Q: What does r²SCAN give for Lu2O3 (space group Cmcm)?
A: The density is 10.46 g/cm³, the average nearest-neighbor distance is 2.205 Å, the lattice constant a is 3.173 Å, the lattice parameter b is 10.49 Å, the lattice parameter c is 7.593 Å and the ⟨d$_{NN}$⟩ (Lu site, 6-fold coordination) is 2.274 Å.
Measurements on Lu2O3 (phase not stated) find a density of 9.42 g/cm³ (cubic).

Q: What does HSEsol give for GdLi$_2$Au$_3$ intermetallic (space group P4/mmm)?
A: The magnetization M is 1.24 μB/atom.